Computed values

formula, case, method, remark, result
amorphous InGaZnO_x (In/Ga/Zn molar ratio 4/1/1), "In atom (neighbours O at 2.10, 2.12, 2.13, 2.15, 2.33 and 2.51 Å; nearest metal Ga at 3.09 Å; 3.2 Å from the defect) at interstitial H (charge +1; as a hydroxyl; nearest metals Ga at 2.4 Å, In at 2.6 Å, In at 2.6 Å, In at 2.9 Å and Ga at 3.2 Å)", HSE06 on r2SCAN geometries, "such values missed their lab check, which had only other elements; a learned potential made the glass", C_Q (e²qQ/h) of ¹¹⁵In -149 MHz; asymmetry parameter of the nuclear quadrupole interaction 0.86
amorphous InGaZnO_x (In/Ga/Zn molar ratio 1/3/6), "In atom (bonded to 5 O at 2.05 to 2.19 Å), defect-free, melt-quenched sample 3", r2SCAN, "such values missed their lab check, which had only other elements; a learned potential made the glass", C_Q (e²qQ/h) of ¹¹⁵In -137 MHz; asymmetry parameter of the nuclear quadrupole interaction 0.88
low-density a-InGaZnO4 (ρ = 5.53 g/cm³), "In atom (neighbours O at 2.09, 2.12, 2.12, 2.21 and 2.51 Å; nearest metal Ga at 3.13 Å; 2.74 Å from the defect) at interstitial H (charge +1; as a hydroxyl; nearest metals Zn at 2.5 Å, In at 2.6 Å, In at 2.6 Å, In at 2.7 Å and Ga at 2.9 Å)", HSE06 on r2SCAN geometries, "such values missed their lab check, which had only other elements; a learned potential made the glass; the sign means little, as η is near 1", C_Q (e²qQ/h) of ¹¹⁵In -258 MHz; asymmetry parameter of the nuclear quadrupole interaction 0.95
amorphous In-Ga-Zn oxide (In:Ga:Zn = 1:1:2), "In atom (bonded to 6 O; 3.42 Å from the defect) at an O vacancy holding two H (charge 0; as two H on metals; the missing O was bonded to 3 In and 1 Zn; nearest metals In at 2.1 Å, Zn at 2.3 Å, In at 2.5 Å, In at 2.6 Å and Zn at 3.4 Å)", HSE06 on r2SCAN geometries, "such values missed their lab check, which had only other elements; a learned potential made the glass; includes a lasting rearrangement of the glass", C_Q (e²qQ/h) of ¹¹⁵In 181 MHz
glassy In2O3, "In atom (bonded to 6 O; 3.91 Å from the defect) at interstitial H (charge +1; as a hydroxyl; nearest metals In at 2.6 Å, In at 2.8 Å, In at 2.9 Å, In at 3.2 Å and In at 3.3 Å)", HSE06 on r2SCAN geometries, "such values missed their lab check, which had only other elements; a learned potential made the glass", C_Q (e²qQ/h) of ¹¹⁵In -78 MHz
amorphous In-Ga oxide (In:Ga = 1:1), "In atom (bonded to 6 O; to 5 O without the defect; 2.57 Å from the defect) at interstitial H (charge -1; as a hydroxyl; nearest metals Ga at 2.4 Å, In at 2.6 Å, In at 2.7 Å, Ga at 2.8 Å and Ga at 2.9 Å)", HSE06 on r2SCAN geometries, "such values missed their lab check, which had only other elements; a learned potential made the glass; the structure isn't a minimum in HSE06; metals trap two of the electrons, and in HSE06 such forms are almost never as stable as charge +1; includes a lasting rearrangement of the glass", C_Q (e²qQ/h) of ¹¹⁵In -111 MHz
amorphous InGaZnO_x (In/Ga/Zn molar ratio 3/1/2), "In atom (bonded to 6 O; 3.92 Å from the defect) at an O vacancy (charge 0; the missing O was bonded to 2 In, 1 Ga and 1 Zn; nearest metals In at 1.5 Å, In at 1.7 Å, Ga at 2.3 Å, Zn at 2.9 Å and Ga at 3.4 Å)", r2SCAN, "such values missed their lab check, which had only other elements; a learned potential made the glass; includes a lasting rearrangement of the glass", C_Q (e²qQ/h) of ¹¹⁵In 246 MHz; asymmetry parameter of the nuclear quadrupole interaction 0.14
amorphous In-Ga-Zn oxide (In:Ga:Zn = 5:1:6), "In atom (bonded to 6 O; 3.64 Å from the defect) at interstitial H (charge +1; as a hydroxyl; nearest metals Zn at 2.4 Å, Zn at 2.6 Å, In at 2.7 Å, In at 2.9 Å and Zn at 3.0 Å)", LAK on r2SCAN geometries, "such values missed their lab check, which had only other elements; a learned potential made the glass", C_Q (e²qQ/h) of ¹¹⁵In 130 MHz